DFT results

Compound & Case & Functional & Result \\
\hline
[Ni(HO$_2$)(H$_2$O)$_5$]+ in water & octahedral, triplet, ligand bound by 1 O, protonated at O; ligand, in any protonation state: peroxide & ωB97M-V/SMD//B3LYP-D4 with no outer waters & HOMO energy -9.081 eV; LUMO energy (may be a diffuse state) 0.497 eV; continuum solvation energy -377.0 kJ/mol; dipole moment (about the center of mass) 10.33 D \\
[Co(C$_2$H$_3$N$_3$)(OH)(H$_2$O)$_4$]²⁺ in aqueous solution & octahedral, singlet, ligand bound by 1 ring N, protonated at ring N; ligand, in any protonation state: 1,2,4-triazole & ωB97M-V/SMD//B3LYP-D4 with no outer waters & HOMO energy -10.660 eV; LUMO energy (may be a diffuse state) -0.471 eV; continuum solvation energy -855.1 kJ/mol; dipole moment (about the center of mass) 5.46 D \\
aqueous [Cd(OH)3(H2O)]⁻ & distorted tetrahedral, singlet & ωB97M-V/SMD//B3LYP-D4 with no outer waters & HOMO energy -9.732 eV; LUMO energy (may be a diffuse state) 0.625 eV; continuum solvation energy -354.4 kJ/mol; dipole moment (about the center of mass) 8.22 D \\
[B(C$_2$O$_4$)(OH)$_2$]⁻(aq) & tetrahedral, singlet, ligand bound by 2 carboxyl O; ligand, in any protonation state: oxalate & ωB97M-V/SMD//B3LYP-D4 with no outer waters & HOMO energy -10.337 eV; LUMO energy (may be a diffuse state) 0.809 eV; continuum solvation energy -250.0 kJ/mol; dipole moment (about the center of mass) 6.16 D \\
aqueous [Rh(OH)3(H2O)3] & octahedral, singlet & ωB97M-V/SMD//B3LYP-D4 with no outer waters & HOMO energy -9.206 eV; LUMO energy (may be a diffuse state) 0.595 eV; continuum solvation energy -172.8 kJ/mol; dipole moment 8.58 D \\
aqueous [Cr(C2H4NO2)(H2O)4]²⁺ & octahedral, quartet, ligand bound by 1 amine N and 1 carboxyl O; ligand, in any protonation state: glycinate & ωB97M-V/SMD//B3LYP-D4 with no outer waters & HOMO energy -10.631 eV; LUMO energy (may be a diffuse state) -0.029 eV; continuum solvation energy -1045.4 kJ/mol; dipole moment (about the center of mass) 21.55 D \\
[Al(CH$_3$O$_3$S)(H$_2$O)$_5$]²⁺ in aqueous solution & octahedral, singlet, ligand bound by 1 sulfuryl O; ligand, in any protonation state: methanesulfonate & ωB97M-V/SMD//B3LYP-D4 with no outer waters & HOMO energy -11.218 eV; LUMO energy (may be a diffuse state) 0.271 eV; continuum solvation energy -1074.9 kJ/mol; dipole moment (about the center of mass) 27.30 D \\
[Cd(C$_2$H$_8$N$_2$)(H$_2$O)$_4$]²⁺ in aqueous solution & octahedral, singlet, ligand bound by 2 amine N; ligand, in any protonation state: ethylenediamine & ωB97M-V/SMD//B3LYP-D4 with no outer waters & HOMO energy -10.159 eV; LUMO energy (may be a diffuse state) 0.399 eV; continuum solvation energy -828.5 kJ/mol; dipole moment (about the center of mass) 3.42 D \\
aqueous [Fe(CN)5(H2O)]²⁻ & octahedral, doublet, ligand bound by 5 C; ligand, in any protonation state: cyanide & ωB97M-V/SMD//B3LYP-D4 with no outer waters & HOMO energy -9.977 eV; LUMO energy (may be a diffuse state) -0.662 eV; continuum solvation energy -699.1 kJ/mol; dipole moment (about the center of mass) 11.11 D \\
[Ni(C$_2$H$_3$O$_2$)$_2$(H$_2$O)$_3$]⁰(aq) & distorted octahedral, triplet, ligand bound by 3 carboxyl O; ligand, in any protonation state: acetate & ωB97M-V/SMD//B3LYP-D4 with no outer waters & HOMO energy -9.794 eV; LUMO energy (may be a diffuse state) 0.642 eV; continuum solvation energy -150.5 kJ/mol; dipole moment 10.25 D \\
[Ti(HCO$_3$)(OH)$_3$(H$_2$O)$_2$]⁰(aq) & distorted octahedral, singlet, ligand bound by 1 O, protonated at O; ligand, in any protonation state: carbonate & ωB97M-V/SMD//B3LYP-D4 with no outer waters & HOMO energy -10.742 eV; LUMO energy (may be a diffuse state) 0.504 eV; continuum solvation energy -190.0 kJ/mol; dipole moment 17.17 D \\
[Ni(SO$_4$)(H$_2$O)$_5$]⁰(aq) & octahedral, triplet, ligand bound by 1 sulfuryl O; ligand, in any protonation state: sulfate & ωB97M-V/SMD//B3LYP-D4 with no outer waters & HOMO energy -9.886 eV; LUMO energy (may be a diffuse state) 0.527 eV; continuum solvation energy -339.6 kJ/mol; dipole moment 27.33 D \\
[P(OH)$_4$]+ in water & tetrahedrally coordinated, S = 0 state & ωB97M-V/SMD//B3LYP-D4 with no outer waters & HOMO energy -13.309 eV; LUMO energy (may be a diffuse state) 0.547 eV; continuum solvation energy -306.8 kJ/mol; dipole moment (about the center of mass) 0.03 D \\
SeO$_4$²⁻ (aq) & tetrahedrally coordinated, S = 0 state & ωB97M-V/SMD//B3LYP-D4 with no outer waters & HOMO energy -9.831 eV; LUMO energy (may be a diffuse state) 0.981 eV; continuum solvation energy -962.5 kJ/mol; dipole moment (about the center of mass) 0.00 D \\
[BaCl(H$_2$O)$_7$]+ in water & distorted dodecahedral, singlet & ωB97M-V/SMD//B3LYP-D4 with no outer waters & HOMO energy -9.942 eV; LUMO energy (may be a diffuse state) 0.259 eV; continuum solvation energy -339.7 kJ/mol; dipole moment (about the center of mass) 15.62 D \\
[As(C$_2$H$_3$O$_2$)(OH)$_2$]⁰(aq) & trigonal pyramidal, singlet, ligand bound by 1 carboxyl O; ligand, in any protonation state: acetate & ωB97M-V/SMD//B3LYP-D4 with no outer waters & HOMO energy -10.220 eV; LUMO energy (may be a diffuse state) 1.038 eV; continuum solvation energy -67.7 kJ/mol; dipole moment 0.75 D \\
[Mn(C$_2$H$_6$O$_7$P$_2$)(H$_2$O)$_4$]⁰(aq) & octahedral, sextet, ligand bound by 2 phosphoryl O, protonated at alcohol O and phosphoryl O ×2; ligand, in any protonation state: 1-hydroxyethane-1,1-diphosphonate & ωB97M-V/SMD//B3LYP-D4 with no outer waters & HOMO energy -9.280 eV; LUMO energy (may be a diffuse state) 0.535 eV; continuum solvation energy -213.2 kJ/mol; dipole moment 13.99 D \\
aqueous [Ru(C5H10NO2S)(H2O)3]²⁺ & octahedral, doublet, ligand bound by 1 amine N, 1 carboxyl O and 1 thioether S; ligand, in any protonation state: L-methioninate & ωB97M-V/SMD//B3LYP-D4 with no outer waters & HOMO energy -10.028 eV; LUMO energy (may be a diffuse state) -1.647 eV; continuum solvation energy -921.8 kJ/mol; dipole moment (about the center of mass) 17.08 D \\
[Cu(H$_2$O)$_4$]+ in water & tetrahedrally coordinated, S = 0 state & ωB97M-V/SMD//B3LYP-D4 with no outer waters & HOMO energy -8.526 eV; LUMO energy (may be a diffuse state) 0.333 eV; continuum solvation energy -285.2 kJ/mol; dipole moment (about the center of mass) 4.19 D \\
aqueous [MoOCl2(OH)(H2O)2] & distorted octahedral, doublet & ωB97M-V/SMD//B3LYP-D4 with no outer waters & HOMO energy -9.289 eV; LUMO energy (may be a diffuse state) -0.820 eV; continuum solvation energy -124.8 kJ/mol; dipole moment 12.56 D \\
[MnCl$_3$(H$_2$O)$_3$]⁰(aq) & octahedral environment, total spin 2 & ωB97M-V/SMD//B3LYP-D4 with no outer waters & HOMO energy -9.973 eV; LUMO energy (may be a diffuse state) -2.328 eV; continuum solvation energy -132.1 kJ/mol; dipole moment 12.80 D \\
[WO$_2$(HPO$_4$)(OH)(H$_2$O)$_2$]⁻(aq) & distorted octahedral, singlet, ligand bound by 1 phosphoryl O, protonated at phosphoryl O; ligand, in any protonation state: phosphate & ωB97M-V/SMD//B3LYP-D4 with no outer waters & HOMO energy -10.316 eV; LUMO energy (may be a diffuse state) 0.760 eV; continuum solvation energy -352.7 kJ/mol; dipole moment (about the center of mass) 14.35 D \\
aqueous [VO(OH)(H2O)4]⁺ & distorted octahedral, doublet & ωB97M-V/SMD//B3LYP-D4 with no outer waters & HOMO energy -9.969 eV; LUMO energy (may be a diffuse state) 0.413 eV; continuum solvation energy -404.9 kJ/mol; dipole moment (about the center of mass) 13.17 D \\
[Co(C$_6$H$_5$O$_7$)(H$_2$O)$_3$]⁻(aq) & octahedral, quartet, ligand bound by 1 alcohol OH and 2 carboxyl O, protonated at coordinated alcohol O; ligand, in any protonation state: citrate & ωB97M-V/SMD//B3LYP-D4 with no outer waters & HOMO energy -9.464 eV; LUMO energy (may be a diffuse state) 0.619 eV; continuum solvation energy -494.5 kJ/mol; dipole moment (about the center of mass) 27.42 D \\